formula  system  theory  remark  ⁷¹Ga C_Q [MHz]
amorphous InGaZnO4  Ga atom (bonded to 4 O; 2.58 Å from the defect) at interstitial H (charge +1; as a hydroxyl; nearest metals In at 2.3 Å, Ga at 2.4 Å, In at 2.5 Å, Ga at 2.6 Å and Ga at 2.9 Å)  HSE06 on r2SCAN geometries  such values missed their lab check; a learned potential made the glass  -23.0